Simulation summary

compound & symmetry & system & functional & remark & result \\
\hline
Cu & Fm-3m & W-P pair (W on Cu's site and P on Cu's site), 108-site supercell, 4.45 Å apart, on lattice sites 4.37 Å apart, sharing 2 host neighbours & PBEsol on rescaled r2SCAN geometries & the same calculation in r2SCAN missed its lab check on indium's pairs in Cu and Ag & E$_{bind}$ (> 0 attractive, < 0 repulsive) 0.071 eV \\
regular In-O bond near the a-Al$_2$O$_3$/a-InGaZn$_4$O$_7$ interface & - & 2.0 Å into the amorphous InGaZn4O7 from interface 2, total charge 0, reaction: among the atoms of In-O + HF, a step that breaks In-O, Zn-F, Zn-O, Zn-O, O-H and Al-O and forms In-F, Zn-O, Zn-O, Zn-F, O-Al, Al-O and O-H & DFT-r2SCAN & one path at one site in one model; not checked against measurements & ΔE$_{IS}$ vs. neutral site + HF(g) -0.15 eV; ΔE$_{FS}$ vs. neutral site + HF(g) -0.67 eV \\
MoH2(EtCp)2 adsorbed on Mo(110) & - & - & rev-vdW-DF2 & - & ΔZPE of adsorption -0.22 eV; sum of net atomic Bader charges over the adsorbate -1.50 e; change in work function due to adsorption of one adsorbate per 1.75 nm² -1.07 eV; highest harmonic wavenumber of the adsorbate 3136 cm^-1 \\
intermediate in the aqueous cleavage of the Si-O bond of Si(OH)3-OH by OH⁻ & - & 3 further explicit waters, etchant at 1 mol/L, associative path; at this point: adduct & ωB97M-V/SMD//B3LYP-D4 & - & Si-O WBO (bond to leaving group) 0.58; IAO net charge q(Si) of the central atom 1.86 e; IAO atomic charge on the departing O atom -0.97 e \\
gaseous Si2Cl6 & - & name: hexachlorodisilane (HCDS) & PBE0-D3(BJ)//ωB97X-D3(BJ) & not checked against measurements & adiabatic electron affinity EA_ad 1.33 eV; negative-ion vertical detachment energy 2.79 eV \\
V2AlC MAX phase & P63/mmc & - & DFT-r2SCAN & not checked against measurements & A$_{FS}$ (sum of spin-up and spin-down) 26.4 Å⁻²; Fermi velocity averaged over the Fermi surface 3.96 ×10⁵ m/s; DOS at E$_F$ 0.626 states/(eV atom) \\
InGaZnO$_4$ (amorphous, 6.9 surface OH per nm²) & - & surface Zn atom (bonded to 4 O; 2.6 Å below the adsorbate-free surface's top heavy atom) beside the adsorbed product of the step O-H* + O-Mg(C5H5)* → (O)2Mg* + CpH (earlier: MgCp2 binds at O-H and loses Cp as CpH), adsorbate coverage of 0.86 per nm² & HSE06 ΔSCF on r2SCAN+rVV10 geometries & its lab check passed, but had no case like this; one small patch, and a learned potential made the glass; the surface is metastable, as it has a lower form; the product may have lower forms & zinc 2p3/2 core-electron binding energy shift (ΔCEBE) from the same level in the substrate 0.51 eV \\
gaseous Zr(SMe)4 & - & name: tetrakis(methanethiolato)zirconium & binary-encounter-Bethe (BEB) theory on Hartree-Fock orbitals with an ωB97M-V threshold & not checked against measurements; Hartree-Fock's electronic state may differ from DFT's & Maxwell-averaged electron ionisation rate coefficient ⟨σv⟩ at T$_e$ = 2 eV 1.3e-15 m³/s; Maxwell-averaged electron ionisation rate coefficient ⟨σv⟩ at T$_e$ = 3 eV 8.9e-15 m³/s; Maxwell-averaged electron ionisation rate coefficient ⟨σv⟩ at T$_e$ = 5 eV 5.1e-14 m³/s; Maxwell-averaged electron ionisation rate coefficient ⟨σv⟩ at T$_e$ = 10 eV 2.4e-13 m³/s \\
reaction SiCl* → Cl* + Si* on Si-terminated HfSi(210) (axes b < c < a) & - & - & harmonic transition-state theory on rev-vdW-DF2 & this method missed its lab check on barriers & log₁₀ of the forward rate constant k$_f$ (s⁻¹) at 200 °C 11.3; log₁₀ of the forward rate constant k$_f$ (s⁻¹) at 300 °C 11.6; log₁₀ of the forward rate constant k$_f$ (s⁻¹) at 400 °C 11.8; lg(k$_{rev}$/s⁻¹) at 300 °C, site-normalised, unit coverages 7.1 \\
gaseous RhH3⁺ & - & doublet, rearranged, cation of: rhodium trihydride & ωB97X-D3(BJ) & - & smallest Rh–H separation 1.497 Å \\
gas-phase dissociative electron attachment e⁻ + Fe(CO)4(NCMe) → Fe(CO)4⁻ + MeCN & - & NCMe: acetonitrile & PBE0-D3(BJ)//ωB97X-D3(BJ) & not checked against measurements; the double hybrid and the other functionals disagree & 0 K thermochemical limit for the reaction -1.25 eV \\
neutral Si atom interacting with a neutral Ru atom in vacuum & - & most stable electronic state found, plus sign indicates excess positive charge on the Ru side & scalar-relativistic r2SCAN & - & dipole moment function μ(R) at R = 0.5 Å 0.31 D; dipole moment function μ(R) at R = 0.6 Å 2.88 D; dipole moment function μ(R) at R = 0.7 Å 2.81 D; dipole moment function μ(R) at R = 0.8 Å 2.96 D; dipole moment function μ(R) at R = 0.9 Å 1.95 D; dipole moment function μ(R) at R = 1 Å 2.85 D \\
H-Si(111) with one Si-H bond on each topmost Si atom & - & recoil ejection of Si from the surface, kick along the outward normal to the Si atom, which has 4 Si-Si bonds to the surface and lies 2.26 Å below the highest atom, 1.15 nm² cell at 0 K & r2SCAN molecular dynamics & not checked against measurements & estimated residual outward kinetic energy of Si after escape, for a recoil energy of 13.28 eV 0.46 eV \\
c-indium oxide & - & (H$_{\mathrm{i}}$–O$_{\mathrm{i}}$) defect complex, most stable geometry for each charge state & DFT-HSE06 & the pair may not be bound; the supercell may bias an open shell's anisotropy; not checked against measurements & (+2/+1) charge transition level above the VBM at -1.5% hydrostatic volume change 0.534 eV; (+2/+1) charge transition level above the VBM at +1.5% hydrostatic volume change 0.613 eV; defect level (+2/+1) above E$_v$ with -2% biaxial strain in the (001) plane, in the energetically preferred orientation 0.419 eV; defect level (+2/+1) above E$_v$ with +2% biaxial strain in the (001) plane, in the energetically preferred orientation 0.583 eV; thermodynamic transition level (+2/+1) relative to the valence band maximum, uniaxial stress along [110] giving -1% strain, energetically preferred orientation 0.575 eV; thermodynamic transition level (+2/+1) relative to the valence band maximum, uniaxial stress along [110] giving +1% strain, energetically preferred orientation 0.603 eV \\
gas-phase reaction AsH2(tBu) + NH3 → AsH2(NH2) + isobutane & - & - & ωB97M-V//PBE0-D3(BJ) & not checked against measurements & ΔH$_{rxn}$ at 298 K 14.3 kJ/mol; Gibbs energy change on reaction at 298 K and 1 bar 9 kJ/mol; Gibbs energy change on reaction at 500 K and 1 bar 5 kJ/mol; Gibbs energy change on reaction at 700 K and 1 bar 3 kJ/mol \\
gaseous IrCl2 & - & name: iridium dichloride & binary-encounter-Bethe (BEB) theory on Hartree-Fock orbitals with an ωB97M-V threshold & not checked against measurements; Hartree-Fock's electronic state may differ from DFT's & total ionisation cross section σ$_{ion}$ for 12 eV electrons 0.121 Å²; total ionisation cross section σ$_{ion}$ for 15 eV electrons 1.23 Å²; total ionisation cross section σ$_{ion}$ for 20 eV electrons 3.81 Å²; total ionisation cross section σ$_{ion}$ for 30 eV electrons 7.32 Å²; total ionisation cross section σ$_{ion}$ for 50 eV electrons 10.1 Å²; total ionisation cross section σ$_{ion}$ for 70 eV electrons 10.7 Å² \\
amorphous In-Ga-Zn oxide (In:Ga:Zn = 2:1:3) & - & In atom (with a share of the trapped electrons; neighbours O at 2.09, 2.14, 2.26 and 2.62 Å; nearest metal Ga at 2.63 Å; 2.09 Å from the defect) at an O vacancy holding one H (charge -1; as H on metal; the missing O was bonded to 2 In, 1 Ga and 1 Zn; nearest metals In at 2.1 Å, Zn at 2.1 Å, Ga at 2.1 Å, In at 2.2 Å and Zn at 3.3 Å) & DFT-r2SCAN & a learned potential made the glass; metals trap two of the electrons, and in HSE06 such forms are almost never as stable as charge +1; includes a lasting rearrangement of the glass & increase in s-electron count within the atomic sphere relative to the same atom without the defect 0.16 \\
monoclinic (P21/c) ZrO2 with Ti on 12.5% of the cation sites & - & clamped to the polar phase's (001) plane at -2% biaxial strain, in its own lowest orientation, one quasi-random Zr28Ti4O64 cell & DFT-r2SCAN & not checked against measurements & one third of the trace of the static dielectric tensor at fixed strain 21.8; static relative permittivity perpendicular to the film plane, strain held fixed, long axis along the normal and twofold axis lying in the plane 17.5; average high-frequency dielectric constant ε$_∞$ 5.12; lowest principal static dielectric constant at constant strain 16.9; intermediate principal static dielectric constant at constant strain 23.9; largest principal static dielectric constant at fixed strain 24.7 \\
gas-phase dissociation GaCl2(NEtMe)⁻ → GaCl2⁻ + NEtMe & - & - & ωB97M-V//ωB97X-D3(BJ) & not checked against measurements & fragmentation energy at 0 K 1.18 eV \\
amorphous HfO2 with 6.7 OH per nm² & - & HfCl4 adsorbed on a full inhibitor layer of benzenethiol (bound by PhSH + OH* → C6H5S* + H2O; 4.2 per nm²), 1.19 nm² cell, gas at 10 Pa & transition-state theory on HSE06-D3(BJ)//r2SCAN+rVV10 & not checked against measurements; one patch of a glass that a learned potential made; with estimated vibrations & log10 θ$_{mol}$,eq (fractional, non-reactive) at 250 °C -7.6 \\
gas-phase reaction AlH(CH3)Cl → Al(CH3) + HCl & - & - & rev-vdW-DF2//PBE0-D3(BJ) & the same calculation in ωB97M-V missed its lab check on main-group barriers; the saddle lies below the separated products & ΔH‡(298 K), single step 251.5 kJ/mol \\
(2×2)-O_hcp/Ru(0001) at θ_O = 0.25 & - & O atom (in Cl3MoO; bonded to Mo) of reacted MoOCl4 (split into Cl3MoO (on O and Ru) and Cl (on Ru)), adsorbate coverage of 0.99 per nm² & PBEsol ΔSCF on r2SCAN+rVV10 geometries & not checked against measurements; other products may be lower & BE(O 1s) + Φ(adsorbate-free surface) − BE(O 1s, O bonded to Mo in MoOCl$_4$ gas) -3.54 eV \\
OH adsorbed on fluorinated rutile TiO2(110), with 5.2 terminal F and 5.2 bridging F per nm² & - & coverage 0.87 per nm², intact & RPBE-D3//r2SCAN+rVV10 & not checked against measurements; a self-trapped state could be lower; the gap nearly closes, so it's sensitive to the cell and method; depends on the slab's thickness; the surface is metastable, as it has a lower form; a bond of the surface opens & adsorption energy, negative when adsorption is favourable -1.66 eV \\
clean NiSi(010) (Pnma setting, b the shortest axis) & - & Se atom (bonded to Si and 2 Ni of the surface) of reacted H2Se (split into Se (on Ni and Si) and 2 × H (on Si)), adsorbate coverage of 0.89 per nm² & r2SCAN+rVV10 & the thin slab distorts; the surface is metastable, as it has a lower form; other products may be lower & distance from adsorbate Se to the bonded surface Si atom 2.35 Å; min. Se-Ni bond length (to surface) 2.37 Å; maximum Se–Ni bond distance to the substrate 2.45 Å; height h above the top non-H atom of the adsorbate-free slab 1.7 Å \\
the gas-phase dissociative electron attachment e⁻ + BMe2(OAc) → BMe2⁻ + OAc & - & - & B2GP-PLYP-D3(BJ)//ωB97X-D3(BJ) & not checked against measurements & 0 K thermochemical limit for the reaction 5.65 eV \\
bare Ir(111) & - & N atom (bonded to 2 C and Si, and to Ir of the surface; one of 2 alike) of intact adsorbed SiMe2(NMe2)2, coverage 0.98 per nm² & r2SCAN ΔSCF on r2SCAN+rVV10 geometries & its lab check passed, but had no case like this & N 1s core-level binding energy (CLBE, Fermi-level reference, aligned to one measured peak) 399.59 eV \\
H-covered Si(001)-2×1, with one C atom just under the site & - & reaction BH3(g) + H* → BH2* + H2(g) (exchange with a surface group; the two bonds swap partners) at a surface Si atom, 2.36 nm² cell & ωB97M-V//r2SCAN+rVV10 with a CCSD(T) cluster correction & not checked against measurements & energy of the separated products relative to the separated reactants -0.07 eV; reaction energy from separated reactants to adsorbed products, before desorption -0.08 eV; E$_{des}$ of the gaseous product 0.00 eV \\
free-standing (0001) film of 4 cation layers cut from hexagonal (P-3m1) La2O3 & - & clean surfaces, biaxial strain ε = +2%, indices of the 3.9 × 3.9 × 6.1 Å bulk cell & one-shot HSE06 on r2SCAN+rVV10 orbitals and geometries & not checked against measurements; the k-mesh can miss a band edge & mean ionization potential (IP) of the top and bottom surfaces 6.17 eV; mean electron affinity of the two faces 1.04 eV; calculated E$_{gap}$ (counting any surface states) 5.13 eV \\
bulk ZnO & P63mc & etch reaction ZnO(s) + 2 HCl(g) + PEt3(g) → ZnCl2(PEt3)(g) + H2O(g) & rev-vdW-DF2//r2SCAN+rVV10 & only r2SCAN+rVV10 has a lab check's verdict & ΔE$_{rxn}$ per atom removed (overall reaction) -1.22 eV \\
clean Co(0001) surface & - & surface Co atom (bonded to H and 9 Co; level with the adsorbate-free surface's top heavy atom; one of 3 alike) beside reacted EtSH (split into C2H5S (on Co) and H (on Co)), adsorbate coverage of 1.19 per nm² & RPBE ΔSCF on r2SCAN+rVV10 geometries & its lab check passed, but had no case like this; its calibration, in a metal, may not carry over; other products may be lower; about the mean of a spin-split line & Co 2p3/2 core-level binding energy (CLBE, Fermi-level reference, aligned to one measured peak) 778.14 eV \\
zinc-blende GaP & F-43m & S on P's site, charge +1, no free-carrier scattering, 1e20 defects/cm³ & PBEsol (partly with r2SCAN force constants) + T-matrix and Boltzmann transport & the same calculation in r2SCAN missed its lab check on dopants that give free carriers; the defect's scattering is probably a little low & lattice contribution to the thermal conductivity at 200 K 120 W/(m K); lattice contribution to the thermal conductivity at 400 K 55.1 W/(m K); lattice contribution to the thermal conductivity at 600 K 34.0 W/(m K) \\
the gas-phase reaction YCl2(NEt2) → YCl2 + NEt2 & - & - & CCSD(T)//PBE0-D3(BJ) & not checked against measurements & bond dissociation enthalpy at 298 K 378.1 kJ/mol \\